Simulation summary

Ta4Cr3C7 [No. 146], fluorine substitutional on carbon (site 3 of 3), 14.3% F doping
functional: hybrid DFT (HSE06)
N(E) within ~0.4 eV of EF: 0.211 states/eV per atom
DOS spin polarization near EF: 16.45 %
total spin magnetic moment of the cell: 7.191 Bohr magnetons
maximum atom-resolved spin moment: 2.519 Bohr magnetons

Mg4Pt5Cu [No. 123], neutral boron in an interstitial position, 40-atom supercell
functional: DFT (r2SCAN)
N(E) within ~0.4 eV of EF: 0.218 states/eV per atom

α-titanium [No. 194]
functional: DFT (LDA)
N(E) within ~0.4 eV of EF: 1.396 states/eV per atom

Ti3MnRh2 [No. 123]
functional: LDA (VWN)
N(E) within ~0.4 eV of EF: 0.804 states/eV per atom

A15 Nb3Ir, gallium substitutional on iridium, 12.5% Ga doping
functional: hybrid DFT (HSE06)
N(E) within ~0.4 eV of EF: 0.532 states/eV per atom

TiTaRu6 [No. 123], neutral ruthenium-on-tantalum antisite, 32-atom supercell
functional: r²SCAN+SOC
N(E) within ~0.4 eV of EF: 1.084 states/eV per atom

TaV2W3 [No. 123], molybdenum substitutional on tungsten (next to 8 V and 6 W), on 1 of 12 sublattice sites
functional: DFT (r2SCAN)
N(E) within ~0.4 eV of EF: 0.809 states/eV per atom

Ti6ZnBi [No. 200], indium substitutional on bismuth, on 1 of 4 sublattice sites
functional: DFT-PBEsol
N(E) within ~0.4 eV of EF: 1.349 states/eV per atom

La3Ru2 [No. 167], zirconium substitutional on lanthanum, on 1 of 18 sublattice sites
functional: r²SCAN+SOC
N(E) within ~0.4 eV of EF: 0.550 states/eV per atom

Ba4Ca5 [No. 139], yttrium substitutional on barium, on 1 of 12 sublattice sites
functional: hybrid DFT (HSE06)
N(E) within ~0.4 eV of EF: 1.224 states/eV per atom

CaYAu2Ga4 [Amm2]
functional: DFT (r2SCAN)
N(E) within ~0.4 eV of EF: 0.256 states/eV per atom

Pd3Sn4 [No. 2]
functional: optB88-vdW
N(E) within ~0.4 eV of EF: 0.403 states/eV per atom

ε-Fe5Al8, osmium substitutional on iron (13-fold site), on 1 of 10 sublattice sites
functional: DFT-PBEsol
N(E) within ~0.4 eV of EF: 0.541 states/eV per atom
DOS spin polarization near EF: -47.54 %
maximum atom-resolved spin moment: 2.071 Bohr magnetons

K2RuBr6 [No. 225], neutral interstitial potassium, 36-atom supercell
functional: vdW-DF-cx
N(E) within ~0.4 eV of EF: 0.477 states/eV per atom
DOS spin polarization near EF: -67.90 %
total spin magnetic moment of the cell: 6.973 Bohr magnetons
maximum atom-resolved spin moment: 1.312 Bohr magnetons

Hf4TaC5 [No. 166], neutral carbon vacancy (site 1 of 3), 30-atom supercell
functional: revTPSS
N(E) within ~0.4 eV of EF: 0.223 states/eV per atom

Mg3IrZn8 [P3m1], neutral Zn vacancy (site 3 of 4), 36-atom cell
functional: DFT-PBEsol
N(E) within ~0.4 eV of EF: 0.254 states/eV per atom

Mn6Fe5Ge [Cmmm]
functional: DFT-PBEsol
N(E) within ~0.4 eV of EF: 1.207 states/eV per atom
DOS spin polarization near EF: 40.54 %

TiMo6Al [No. 12], neutral molybdenum vacancy (next to 3 Al, 10 Mo and 1 Ti), 24-atom supercell
functional: MS1
N(E) within ~0.4 eV of EF: 0.763 states/eV per atom

TiMo7 [No. 123], niobium substitutional on molybdenum (site 2 of 4), on 1 of 28 sublattice sites
functional: r²SCAN+SOC
N(E) within ~0.4 eV of EF: 0.540 states/eV per atom

LaAuCu4 [F-43m]
functional: LAK
N(E) within ~0.4 eV of EF: 0.450 states/eV per atom

SrMg4Ge3 [No. 123], barium substitutional on strontium, on 1 of 4 sublattice sites
functional: HISS
N(E) within ~0.4 eV of EF: 0.088 states/eV per atom

Sc3Pd2Al3Ga [No. 174]
functional: MS-PBEl
N(E) within ~0.4 eV of EF: 0.564 states/eV per atom

TiCrN2 [No. 164]
functional: DFT-PBEsol
remark: not the ground state
N(E) within ~0.4 eV of EF: 0.628 states/eV per atom
DOS spin polarization near EF: 35.47 %
maximum atom-resolved spin moment: 2.063 Bohr magnetons

D011 nickel trialuminide
functional: mBEEF
N(E) within ~0.4 eV of EF: 0.277 states/eV per atom